Simulation summary

When the Al_Ru-C_i pair in Ru (P6₃/mmc, No. 194) (supercell, N_sites = 96) is calculated with r2SCAN meta-GGA (remark: not checked against measurements; the interaction reaches far, so further shells and periodic images may matter; only an order of magnitude, with no vibrational entropy), the log10 of the equilibrium association constant K = [XY]/([X][Y]) in dilute solution at 100 °C (pair and free-solute concentrations per host atom) is 3.2 and the log10 of the equilibrium association constant K = [XY]/([X][Y]) in dilute solution at 400 °C (pair and free-solute concentrations per host atom) is 2.3. We ran HSE06-D3(BJ)//r2SCAN+rVV10 on the reaction Si* + TaF5(g) → [1 Ta in Si's place, with 1 F adsorbed]* + SiF4(g) at a top Si atom (originally bonded to 4 O) on a-SiO₂ carrying 1.4 free OH nm⁻² (1.45 nm² surface cell) (remark: not checked against measurements; one patch of a glass that a learned potential made; the site is in a strained three-membered ring; the surface is metastable, as it has a lower form) and found that its energy of reaction for the conversion is -1.31 eV. When Hᵢ-N_O in cassiterite (SnO₂) (lowest-energy structure taken separately for each charge) is calculated with r2SCAN meta-GGA (remark: not checked against measurements), the P_min (q = 0), lowest principal value of the elastic dipole tensor Pij (P > 0 for expansion) is 2.9 eV, the second-largest principal component of the elastic dipole tensor for charge state 0 (positive if the defect expands the lattice) is 4.1 eV and the highest principal component of the elastic dipole tensor, P_max (charge state 0, positive for expansion of the host) is 6.8 eV. We ran HSE06 on r2SCAN geometries (VASP) on H in an interstitial site at the intrinsic (111) stacking fault in C1 Si1 (F4̄3m, No. 216) (charge q = +1, vs. its ground-state bulk site on the polar fault's lower-energy side) (remark: not checked against measurements; uncertain by about 0.01 eV from the potential step across the fault) and found that its site energy at 2.1 Å from the fault center toward the cation face, next to 1 C is 0.032 eV and its site energy at 4.0 Å from the fault center toward the cation face, next to 1 C is -0.018 eV.